Task: estimate the PBEsol+SOC result for VMnAl2 [P4/mmm] (+3% biaxial strain parallel to (001)).
Answer: N(E) within ~0.2 eV of EF 0.649 states/eV per atom, maximum site-projected spin moment 2.113 μ_B and magnitude of the largest atomic orbital magnetic moment 0.030 μ_B

Q: What does DFT-PBEsol give for HfVMo2N4 [P3m1] (+1% biaxial strain parallel to (0001)) (remark: doubtful: the average over energy may be far from the value at the Fermi level itself, and can even change the other way)?
A: The N(E) within ~0.2 eV of EF is 0.455 states/eV per atom.

Q: What does DFT-PBEsol give for Ni3Au2Zn3 [P-4m2] (uniaxially strained by +1.5% along [001], zero transverse strain)?
A: The N(E) within ~0.2 eV of EF is 0.416 states/eV per atom, the strain energy Es is 1.727 meV/atom and the applied uniaxial stress (σ > 0 for tension) is 3.017 GPa.

Q: What does r²SCAN+SOC give for La4Au3Pb [Pmm2] (at the lattice parameters of La4Au3Ge)?
A: The N(E) within ~0.2 eV of EF is 0.865 states/eV per atom.

Q: What does DFT-PBEsol give for TiVCr2N4 [Pmm2] (under 1.5 GPa) (remark: doubtful)?
A: The N(E) within ~0.2 eV of EF is 0.448 states/eV per atom, the DOS spin polarization near EF is -44.28 % and the maximum site-projected spin moment is 2.157 μ_B.

Task: estimate the r²SCAN+rVV10 result for Ru7Co [P-6m2].
Answer: N(E) within ~0.2 eV of EF 0.840 states/eV per atom, DOS spin polarization near EF -4.82 % and maximum site-projected spin moment 1.765 μ_B

Q: What does LAK give for PdAu2Zn5 [I4/mmm] (at 12 GPa)?
A: The N(E) within ~0.2 eV of EF is 0.201 states/eV per atom.

Task: estimate the DFT-PBEsol result for In2Se [Fmm2] (at 6 GPa).
Answer: N(E) within ~0.2 eV of EF 0.294 states/eV per atom and mean Fermi velocity ⟨vF⟩ 10.92 10⁵ m/s

Task: estimate the BLYP result for MoFe2Pt3 [P4/mmm] (-1.6% biaxial strain in the (001) plane).
Answer: N(E) within ~0.2 eV of EF 0.705 states/eV per atom, DOS spin polarization near EF -8.71 % and maximum site-projected spin moment 2.825 μ_B

Q: What does DFT-HSE06 give for UCuBi2 [P4/nmm] (remark: not the ground state)?
A: The N(E) within ~0.2 eV of EF is 0.557 states/eV per atom, the DOS spin polarization near EF is 58.18 % and the maximum site-projected spin moment is 2.316 μ_B.

Task: estimate the DFT-r2SCAN result for Nb3CrC2N2 [P3m1].
Answer: N(E) within ~0.2 eV of EF 0.420 states/eV per atom, DOS spin polarization near EF 19.34 % and maximum site-projected spin moment 2.559 μ_B

Q: What does r²SCAN+SOC give for CaInSn [P63/mmc] (remark: doubtful)?
A: The N(E) within ~0.2 eV of EF is 0.316 states/eV per atom.

Task: estimate the DFT-HSE06 result for Hf6NiAs2 [P-62m].
Answer: N(E) within ~0.2 eV of EF 0.433 states/eV per atom

Task: estimate the DFT-PBEsol result for Ag2CeN2 [P-3m1].
Answer: N(E) within ~0.2 eV of EF 0.168 states/eV per atom

Task: estimate the DFT-r2SCAN result for MgLa2Cu3Al4 [P-4m2] (-2.4% biaxial strain parallel to (100)).
Answer: N(E) within ~0.2 eV of EF 0.593 states/eV per atom, strain energy Es 10.44 meV/atom and average in-plane stress (σxx + σyy)/2 (tensile > 0) -3.780 GPa

Task: estimate the MS1 result for Mn2FePtNi2 [P4mm].
Answer: N(E) within ~0.2 eV of EF 0.469 states/eV per atom, DOS spin polarization near EF -32.63 % and maximum site-projected spin moment 3.770 μ_B

Q: What does DFT-PBEsol give for Hf3Nb [Cmcm] (remark: doubtful)?
A: The N(E) within ~0.2 eV of EF is 0.990 states/eV per atom.

Task: estimate the DFT (LDA) result for RuNiAl [P3m1].
Answer: N(E) within ~0.2 eV of EF 1.046 states/eV per atom and maximum site-projected spin moment 0.000 μ_B

Q: What does SCAN give for Si4CSn3 [Pmm2] (+2% biaxial strain parallel to (001))?
A: The N(E) within ~0.2 eV of EF is 0.118 states/eV per atom.

Q: What does DFT-r2SCAN give for TiIr4Cu [F-43m]?
A: The N(E) within ~0.2 eV of EF is 1.137 states/eV per atom.

Task: estimate the DFT-HSE06 result for ZrMoSe2Te2 [P-3m1] (remark: doubtful).
Answer: N(E) within ~0.2 eV of EF 0.317 states/eV per atom

Q: What does DFT-PBEsol give for RuCoPtPd [Pmmm] (at the lattice parameters of FeCoPtPd)?
A: The N(E) within ~0.2 eV of EF is 1.531 states/eV per atom, the mean Fermi velocity ⟨vF⟩ is 3.113 10⁵ m/s, the DOS spin polarization near EF is -11.06 %, the maximum site-projected spin moment is 1.385 μ_B, the magnetocrystalline anisotropy energy (MAE, easy axis positive) is -0.213 meV/atom and the magnetocrystalline anisotropy energy density (positive for an easy axis) is -2.619 MJ/m³.

Q: What does PBEsol+SOC give for Ti3Si [Pm-3n]?
A: The N(E) within ~0.2 eV of EF is 1.472 states/eV per atom.

Task: estimate the DFT (LDA) result for MgZnGe [P63/mmc].
Answer: N(E) within ~0.2 eV of EF 0.237 states/eV per atom

Task: estimate the DFT-r2SCAN result for ScRh2CoB [P4/mmm].
Answer: N(E) within ~0.2 eV of EF 0.275 states/eV per atom, DOS spin polarization near EF -83.37 % and maximum site-projected spin moment 1.206 μ_B

Task: estimate the DFT-r2SCAN result for NbZr2SiC4 [P3m1].
Answer: N(E) within ~0.2 eV of EF 0.376 states/eV per atom

Q: What does rVV10 give for Hf2WS5Te [P3m1] (remark: doubtful)?
A: The N(E) within ~0.2 eV of EF is 0.286 states/eV per atom.

Q: What does DFT-HSE06 give for SnGe4C [Cm] (uniaxially strained by -1.5% along [001], zero transverse strain)?
A: The N(E) within ~0.2 eV of EF is 0.060 states/eV per atom.

Q: What does DFT-PBEsol give for PtMn7 [P-6m2]?
A: The N(E) within ~0.2 eV of EF is 1.216 states/eV per atom, the arithmetic mean of the Voigt and Reuss shear moduli is 166.1 GPa, the VRH-averaged elastic modulus E is 422.7 GPa, the stiffness matrix element C11 is 529.3 GPa, the stiffness matrix element C12 is 217.2 GPa and the stiffness matrix element C13 is 176.5 GPa.

Q: What does r²SCAN+SOC give for V2NbIr3 [P4/mmm]?
A: The N(E) within ~0.2 eV of EF is 0.989 states/eV per atom.

Task: estimate the DFT-r2SCAN result for CaNi2Al [P4/mmm].
Answer: N(E) within ~0.2 eV of EF 0.549 states/eV per atom

Task: estimate the DFT-HSE06 result for Cu2Fe5Pd [Imm2].
Answer: N(E) within ~0.2 eV of EF 0.314 states/eV per atom, DOS spin polarization near EF -30.80 % and maximum site-projected spin moment 3.240 μ_B